Computed values

PBE0-D3(BJ) gives the gas-phase reaction Al(SiCl3)Cl2 → AlCl2 + SiCl3 an Al-L bond length in the reactant (L = leaving ligand, bound through Si) of 2.432 Å, a total Wiberg-Mayer bond order to the leaving ligand of 0.82, a relaxed stretching force constant of the bond being broken of 145 N/m, a net charge on the dissociating ligand in the undissociated reactant from Bader analysis of -0.63 e and a bond snapping energy (electronic, unrelaxed fragments) of 285 kJ mol⁻¹.